Simulation summary

compound  symmetry  case  functional  remark  isotropic HFCC of ²⁹Si [MHz]  anisotropic part b of the silicon-29 hyperfine interaction (where A∥ = a + 2b) [MHz]
4H-SiC  P63mc  B on Si's site next to a vacancy of C, 4H polytype, charge 0, spin 1/2, on the hexagonal site of C and the quasi-cubic site of Si, about Cs symmetry, nucleus: Si with 4 C at 1.88 Å, 3.04 Å from the atom with the most spin, mean of 2 alike  DD-PBE0 on HSE06 geometries  the isotropic part lacks core polarization  -25.5  -2.13
low quartz (SiO₂)  -  Mg_Si–C_O, charge -1, spin 1/2, about C1 symmetry, nucleus: Si with 4 O at 1.60 to 1.63 Å, 2.9 Å from the atom with the most spin  HSE06  the isotropic part lacks core polarization  -14.0  -2.36
beta-Si₃N₄  -  C_Si–B_Si, charge +1, spin 1, about Cs symmetry, nucleus: Si with 4 N at 1.70 to 1.81 Å, 1.81 Å from the atom with the most spin  HSE06  the isotropic part lacks core polarization  21.3  0.63
Si2N2O  Cmc21  vacancy of N, charge 0, spin 1/2, about C1 symmetry, nucleus: Si with 1 O at 1.62 Å and 3 N at 1.72 to 1.73 Å, 3.04 Å from the atom with the most spin  PBEsol on HSE06 geometries  a lower, rearranged state exists; the state is in doubt; the isotropic part lacks core polarization  -28.8  -1.78
diamond cubic Si  -  Zn_Si–As_Si, charge 0, spin 1/2, about Cs symmetry, nucleus: Si with 1 Zn at 2.34 Å and 3 Si at 2.34 Å, 3.96 Å from the atom with the most spin  r2SCAN on HSE06 geometries  rough, as it's sensitive to the k-mesh; the isotropic part lacks core polarization  6.72  -1.22
zinc-blende SiGe  -  Siᵢ center, an ordered alloy, charge -1, spin 1/2, about C1 symmetry, nucleus: Si with 4 Ge at 2.40 to 2.41 Å, 2.96 Å from the atom with the most spin, mean of 2 alike  PBEsol on HSE06 geometries  the state is in doubt; probably depends on the cell's size; the isotropic part lacks core polarization  -80.1  -1.65
cubic In₂O₃  -  Si_In–N_O, charge +3, spin 1/2, on the In site with 6 O at a mean 2.19 Å, about C1 symmetry, nucleus: Si with 4 O at 1.73 to 1.82 Å and 1 N at 1.79 Å, part of the defect, 1.79 Å from the atom with the most spin  r2SCAN on HSE06 geometries  the isotropic part lacks core polarization  32.8  -0.22